DFT results

Task: estimate the r²SCAN+rVV10 result for the reaction O-H* + Ru(EtCp)2 → O-Ru(EtCp)* + EtCpH (Ru(EtCp)2 = bis(ethylcyclopentadienyl)ruthenium) at a full inhibitor layer of butanethiol (bound by BuSH + OH* → C4H9S* + H2O; 2.7 per nm²), less one molecule per cell, on amorphous TiO2 surface with an OH density of 4.1 nm⁻² (slab cell with a surface area of 1.46 nm²) (remark: not checked against measurements; one patch of a glass that a learned potential made).
Answer: TS energy relative to separated reactants 1.30 eV, energy barrier with respect to the adsorbed state 2.14 eV, inhibitor-induced shift in transition-state energy (inhibited minus uninhibited surface, each at its best site) 0.90 eV, reaction energy to the adsorbed products, relative to the separated reactants -0.29 eV and reaction energy including product desorption, relative to the separated reactants 1.20 eV

Q: What does harmonic transition-state theory on RPBE//rev-vdW-DF2 give for CH3Cl(a) → CH3(a) + Cl(a) on the Al-terminated (001) face of θ-CuAl2?
A: The log₁₀ of the forward rate constant kf (s⁻¹) at 200 °C is 9.0, the log₁₀ of the forward rate constant kf (s⁻¹) at 300 °C is 9.7, the log₁₀ of the forward rate constant kf (s⁻¹) at 400 °C is 10.2, the log10 of the reverse reaction rate per site in s⁻¹ at unit coverages and 300 °C is -7.5 and the log10 of the reaction probability per gas-surface collision at 300 °C is -5.4.

Task: estimate the RPBE//rev-vdW-DF2 result for the reaction Ir(acac)(CO)2* → Ir(acac)(CO)* + CO* on Ir(211) (acac: acetylacetonate) (remark: this method puts whole depositions too far uphill).
Answer: ΔrE for separately adsorbed species -0.76 eV

Q: What does harmonic transition-state theory on optB88-vdW//rev-vdW-DF2 give for the reaction CH3C(O)2CHC(CH2)O* → CH3C(O)2CC(CH2)O* + H* on Mo(111) (remark: the same calculation in rev-vdW-DF2 missed its lab check on barriers)?
A: The log₁₀ of the forward rate constant kf (s⁻¹) at 200 °C is 4.2, the log₁₀ of the forward rate constant kf (s⁻¹) at 300 °C is 5.8, the log₁₀ of the forward rate constant kf (s⁻¹) at 400 °C is 6.9 and the log10 of the reverse reaction rate per site in s⁻¹ at unit coverages and 300 °C is 4.4.

Task: estimate the r2SCAN result for an O atom (bonded to 2 In and 2 Zn; 2.73 Å from the defect) at an O vacancy holding one H (charge -1; as H on metal; the missing O was bonded to 2 In and 2 Zn; nearest metals Zn at 1.8 Å, In at 2.0 Å, Zn at 2.3 Å, In at 2.7 Å and In at 3.7 Å) in In-Ga-Zn oxide (amorphous, 5:1:6 metal atomic ratio) (remark: such values missed their lab check; a learned potential made the glass; it may ionize in a larger cell; metals trap two of the electrons, and in HSE06 such forms are almost never as stable as charge +1).
Answer: ¹⁷O C_Q -1.82 MHz and η (EFG) 0.60

Task: estimate the rev-vdW-DF2 result for the B2(a) → 2 B(a) step on an Al3Ta(110) slab with Al termination (remark: this method missed its lab check).
Answer: Ea from the adsorbed reactant 2.14 eV

Q: What does transition-state theory on rev-vdW-DF2//r²SCAN+rVV10 give for tricarbonyl(2,3-dimethylbutadiene)ruthenium adsorbed on a full inhibitor layer of butanal (bound by butanal → C4H8O*; 0.9 per nm²) on amorphous Si3N4 film surface with NH2 and NH site densities of 4.3 and 4.3 nm⁻², respectively (slab cell with a surface area of 1.16 nm²) (remark: not checked against measurements; one patch of a glass that a learned potential made; the slab has a lower form; with estimated vibrations)?
A: The Arrhenius activation energy for molecular desorption (250 °C) is 0.58 eV, the 150 °C rate constant for desorption as the intact molecule, as log10(k/s⁻¹) is 11.5 and the 250 °C rate constant for desorption as the intact molecule, as log10(k/s⁻¹) is 12.8.

Task: estimate the optB86b-vdW result for an anti-aligned SnSe2 bilayer with a lateral offset midway between those of AbC AcB and AbC BaC stacking (under a normal load of 8 GPa, stacking sequence read from the bottom, uppercase = anion) (remark: not checked against measurements; sensitive to the choice of valence shells).
Answer: total energy (enthalpy) minus that of the AbC AcB stacking 100.03 meV per unit cell and d_int (distance between the layers' facing atomic planes) 2.308 Å

Task: estimate the B2GP-PLYP-D3(BJ)//ωB97X-D3(BJ) result for the reaction CHF=CF(g) + e⁻ → C2HF(g) + F⁺(g) + 2e⁻ (parent molecule: 1,2-difluorovinyl radical) (remark: not checked against measurements).
Answer: thermochemical onset at 0 K 19.64 eV

Q: What does scalar-relativistic LDA give for a neutral B atom interacting with a neutral Cs atom in vacuum (state: lowest found, energy reference: free atoms) (remark: not checked against measurements)?
A: The V(r = 0.6 Å) is 358.4 eV, the V(r = 0.7 Å) is 220.2 eV, the V(r = 0.8 Å) is 143.3 eV, the V(r = 0.9 Å) is 96.39 eV, the V(r = 1 Å) is 65.09 eV and the V(r = 1.1 Å) is 43.39 eV.

Q: What does transition-state theory on optB88-vdW//r²SCAN+rVV10 give for trimethylaluminium adsorbed on a full inhibitor layer of acetic acid (bound by AcOH + OH* → C2H3O2* + H2O; 5.4 per nm²), less one molecule per cell, on amorphous Al2O3 surface with an OH density of 7.2 nm⁻² (cell footprint 1.11 nm², gas pressure set to 10 Pa) (remark: not checked against measurements; one patch of a glass that a learned potential made; the reference layer relaxed to a lower form; the slab has a lower form; with estimated vibrations)?
A: The log10 θ_mol,eq (fractional, non-reactive) at 250 °C is -0.7.

Task: estimate the ωB97M-V//ωB97X-D3(BJ) result for the gas-phase dissociative electron attachment e⁻ + InMe2(AsH3) → InMe(AsH3) + CH3⁻ (remark: not checked against measurements).
Answer: thermochemical onset at 0 K 1.11 eV

Task: estimate the rev-vdW-DF2//r²SCAN+rVV10 result for the reaction PH3(g) → PH2* + H* (dissociative adsorption; PH2 goes to the Si atom and H to the Ga atom) at the two atoms of one dimer (bare Si and bare Ga) on bare Si(001)-2×1 surface (lateral cell area of 2.36 nm²) (remark: not checked against measurements).
Answer: energy of the product relative to the separated reactants -1.28 eV

Task: estimate the RPBE//rev-vdW-DF2 result for the elementary step CCHCHCHC* + * → CHCHC* + CHC* on Si-terminated NiSi2(111) (remark: not checked against measurements; the surface itself rearranges).
Answer: ΔrE for separately adsorbed species 0.32 eV

Task: estimate the LAK ΔSCF on r²SCAN geometries result for an O atom (neighbours Ga at 1.89 Å (which has 5 O), Zn at 2.11 Å (4 O), In at 2.18 Å (6 O), In at 2.20 Å (6 O)) in InGaZnO4 in the amorphous state (pristine structure from quench run 4) (remark: not checked against measurements; a learned potential made the glass).
Answer: O 1s core-level binding energy shift relative to the O average in the defect-free film -0.40 eV

Q: What does scalar-relativistic Hartree-Fock give for an isolated pair of neutral Ti and Ir atoms (lowest electronic state found, relative to the separate atoms) (remark: not checked against measurements)?
A: The V(r = 0.3 Å) is 9498.2 eV, the V(r = 0.35 Å) is 6355.0 eV, the V(r = 0.4 Å) is 4348.7 eV, the V(r = 0.45 Å) is 3048.7 eV, the V(r = 0.5 Å) is 2195.8 eV and the V(r = 0.6 Å) is 1212.0 eV.

Q: What does r²SCAN + T-matrix and Boltzmann transport give for a Cu_Si center in diamond cubic Si (defect charge -1, carrier-phonon scattering not included) (remark: this method missed its lab check on dopants that give free carriers; rough, as its electronic state depends on the k-points; sensitive to a small gap between the defect's levels)?
A: The critical defect concentration for a 10% drop in κL at 300 K is 1.8e+18 cm^-3 and the critical defect concentration for a 50% drop in κL at 300 K is 3.5e+19 cm^-3.

Task: estimate the PBEsol ΔSCF on r²SCAN+rVV10 geometries result for a surface Hf atom (bonded to 6 O, and to O of the adsorbate; 1.8 Å below the adsorbate-free surface's top heavy atom) beside intact adsorbed H2O2 on hydroxylated monoclinic HfO2(-111), with 2.3 terminal OH and 2.3 bridging OH per nm² (coverage 0.76 per nm²) (remark: its lab check passed, but had no case like this; its calibration, in a metal, may not carry over; less sure for a transition metal in a compound).
Answer: Hf 4f7/2 core ionization energy (relative to the vacuum level of the surface with no adsorbate, calibrated using one experimental peak) 21.07 eV

Task: estimate the transition-state theory on ωB97M(2)//PBE0-D3(BJ) result for the gas-phase reaction WF4 + H2 → WHF3 + HF (remark: not checked against measurements; the products need a change of spin; oxidative addition wasn't searched).
Answer: base-10 logarithm of the per-molecule reaction rate in s⁻¹ at 200 °C and p(co-reactant) = 100 Pa -11.0, base-10 logarithm of the per-molecule reaction rate in s⁻¹ at 300 °C and p(co-reactant) = 100 Pa -8.4 and base-10 logarithm of the per-molecule reaction rate in s⁻¹ at 400 °C and p(co-reactant) = 100 Pa -6.5

Task: estimate the r2SCAN result for Al_Ta substitutional defect in amorphous Ni50Ta50 (site-averaged) (remark: a learned potential made the glass).
Answer: Al Bader charge 1.32 e, V_Bader(Al) 8.4 Å^3, on-site magnetic moment of Al 0.0 μB and d_min(Al–X), X = any neighbouring atom 2.38 Å

Q: What does r2SCAN give for a single interstitial Al atom in a-Sc2O3 (net charge +3, mean of per-cell minimum-energy sites) (remark: a learned potential made the glass)?
A: The Al Bader charge is 2.56 e and the total magnetic moment is 0 μB.

Q: What does transition-state theory on RPBE with r²SCAN+rVV10's prefactor give for a single molybdenum adatom on W(110) whose surface layer is a quarter Pb (remark: not checked against measurements; the adatom is metastable, as it's lower once it enters or rearranges the surface; the added element's arrangement is assumed; the prefactor is assumed, and may be tenfold off)?
A: The per-path rate constant for adatom exchange with a surface atom at 25 °C is 6.3e-13 s⁻¹, the per-path rate constant for adatom exchange with a surface atom at 100 °C is 7e-08 s⁻¹, the per-path rate constant for adatom exchange with a surface atom at 250 °C is 0.040 s⁻¹ and the per-path rate constant for adatom exchange with a surface atom at 400 °C is 61 s⁻¹.

Q: What does r²SCAN+rVV10 with HSE06 band edges give for an Au_W center in 2H-WSe2 (P63/mmc) (remark: a charge may not be stable)?
A: The lowest stable charge state is -2 e.

Q: What does HSE06 on r²SCAN geometries give for interstitial H (charge 0; with a neutral H atom or a hole on O) in amorphous In-Ga-Zn oxide (In:Ga:Zn = 2:1:1) (remark: not checked against measurements; a learned potential made the glass; such forms are almost never the stable ones; some sites ionize in HSE06)?
A: The rms width of the whole ESR spectrum from In, Ga and H hyperfine splittings (mean of 5 sites) is 33.7 mT, the square root of the second central moment of the full In, Ga and H EPR hyperfine pattern, minimum over 5 sites is 21.5 mT, the second-moment width √M2 of the whole EPR spectrum from In, Ga and H hyperfine couplings (highest of 5 sites) is 75.3 mT and the standard deviation (1σ) across 5 sites of the overall rms ESR linewidth from In, Ga and H hyperfine coupling is 23.3 mT.